Calculations on monoclinic PtSnO4 in P2/m, monoclinic with DFT (LDA) (remark: doubtful: it includes the strain energy of another functional's geometry) yield a heat of formation of -1.4 eV atom⁻¹. Calculations on tetragonal NiCo5Al2 in I4/mmm, tetragonal with DFT-PBEsol yield a heat of formation of -0.2 eV atom⁻¹. With OFR2, we obtain for V2Pt2Se5Te3 in P3m1 (remark: doubtful: it includes the strain energy of another functional's geometry) a heat of formation of -0.5 eV atom⁻¹. With BEEF-vdW, we obtain for rhombohedral Cu2LuLaO6 in R32, rhombohedral a heat of formation of -2.0 eV atom⁻¹. Calculations on cubic germane in I-43m, cubic with optB88-vdW yield a heat of formation of 0.1 eV atom⁻¹. Calculations on SrCuSb in P63/mmc with DFT-HSE06 yield a heat of formation of -0.9 eV atom⁻¹. Calculations on orthorhombic ordered Mg0.4Cd0.2Hg0.4Te in C222_1, orthorhombic with PET-OMAD-S (machine-learned potential) yield a heat of formation of -0.5 eV atom⁻¹. With DFT-PBEsol, we obtain for tetragonal SnNa2MgS4 in P-42m, tetragonal a heat of formation of -0.9 eV atom⁻¹. With vdW-DF3-opt2, we obtain for HfZrPtS6 in P3m1 a heat of formation of -1.3 eV atom⁻¹. Calculations on tetragonal Au2MgF12 in P-4m2, tetragonal with r2SCAN+D3(BJ) yield a heat of formation of -1.4 eV atom⁻¹. With DFT-r2SCAN, we obtain for tetragonal Y5SiS4 in I4/m, tetragonal a heat of formation of -2.1 eV atom⁻¹. With WC, we obtain for rhombohedral Zn3CdMg3O7 in R3m, rhombohedral (remark: doubtful: it includes the strain energy of another functional's geometry) a heat of formation of -1.9 eV atom⁻¹. Calculations on tetragonal MnWAs in P4/nmm, tetragonal with vdW-DF2 (remark: not the ground state; doubtful: it includes the strain energy of another functional's geometry) yield a heat of formation of 0.4 eV atom⁻¹. With RPA@r2SCAN, we obtain for monoclinic VTaMgO6 in Cm, monoclinic a heat of formation of -2.7 eV atom⁻¹. Calculations on tetragonal SnLi2MgSe4 in I-4, tetragonal with DFT-PBEsol yield a heat of formation of -0.9 eV atom⁻¹. Calculations on rhombohedral RuNbSr8O12 in R-3, rhombohedral with DFT-r2SCAN yield a heat of formation of -2.9 eV atom⁻¹.